Computed values

Compound & Case & Functional & Remark & DOS near E$_{F}$ (about ±0.4 eV) [states/eV per atom] & Spin polarization around the Fermi energy [%] & Total spin moment per cell [μ_B] \\
\hline
C15 Mg$_{2}$Pr & neutral Mg-on-Pr antisite defect (MgPr), 24-atom cell & PBE & doubtful & 2.217 & 63.59 & 18.91 \\